- AlMo$_3$ (space group Pm$\bar{3}$n), Na in solid solution, chemical potentials bounded by the elemental phases or spontaneous vacancy formation, competing compounds not considered: optB86b-vdW on r2SCAN geometries (remark: the same calculation in r2SCAN missed its lab check; this route is in doubt) activation energy for Mo-vacancy-mediated diffusion at equilibrium under Mo-rich conditions, referenced to the most stable site 5.82 eV, equilibrium activation energy Q for diffusion via Mo vacancies in the Al-rich limit, measured from its lowest-energy site 5.30 eV
- Mo3Si (space group Pm-3n), dissolved Ga, rich limits set by the pure elements or spontaneous vacancies, ignoring other compounds: PBEsol on r2SCAN geometries (remark: the same calculation in r2SCAN missed its lab check; this route is in doubt) activation energy for Mo-vacancy-mediated diffusion at equilibrium under Mo-rich conditions, referenced to the most stable site 6.64 eV, equilibrium activation energy Q for diffusion via Mo vacancies in the Si-rich limit, measured from its lowest-energy site 4.18 eV
- MoC (molybdenum monocarbide) (space group P$\bar{6}$m2), Zn in solid solution, chemical potentials bounded by the elemental phases or spontaneous vacancy formation, competing compounds not considered: optB86b-vdW on r2SCAN geometries (remark: the same calculation in r2SCAN missed its lab check; this route is in doubt) activation energy for Mo-vacancy-mediated diffusion at equilibrium under Mo-rich conditions, referenced to the most stable site 8.41 eV, equilibrium activation energy Q for diffusion via Mo vacancies in the C-rich limit, measured from its lowest-energy site 7.96 eV